Compound, Symmetry, System, Theory, Result
Ta3Si5 (tantalum silicide), "P4/mmm, #123", at 15 GPa, PET-OMat-S (machine-learned potential), volume 14.1 Å³/atom
β-LiAl, "Fd-3m, #227", +1.5% biaxial strain in the (001) plane, SevenNet-l3i5 (machine-learned potential), "energy relative to the unstrained cell 1.233 meV/atom; mean in-plane stress, positive in tension 0.823 GPa"
Pd3Co5Si8 (palladium cobalt silicide), "Cm, #8", -, DFT (PBE), formation energy -0.53 eV/atom
YBi, Fm-3m, on the lattice of YSb, CHGNet 0.3.0 (machine-learned potential), shear modulus (Hill average) 14.03 GPa; Young's modulus (Hill average) 39.68 GPa; elastic constant C11 117.9 GPa; elastic constant C12 56.57 GPa; elastic constant C44 7.79 GPa; Poisson's ratio (Hill average) 0.414
MoO3 (molybdenum oxide), "Cmcm, #63", +2% biaxial strain in the (010) plane, rev-vdW-DF2, "energy relative to the unstrained cell 12.34 meV/atom; mean in-plane stress, positive in tension 7.914 GPa"
Li2PtOsO6 (lithium platinum osmium oxide), "R-3, #148", -, MACE-MPA-0 (machine-learned potential), bulk modulus 138 GPa
GaSb (gallium antimonide), "Pmmn, #59", on the lattice of AlSb, PW91, density of states within about 0.4 eV of the Fermi level 0.483 states/eV per atom
beta-Sn, "I4_1/amd, #141", "+2% biaxial strain in the (001) plane, other dimensions held", DFT (PBEsol), mean distance to the nearest neighbour 3.076 Å; shortest distance from Sn to its first shell of neighbours 3.076 Å; longest distance from Sn to its first shell of neighbours 3.163 Å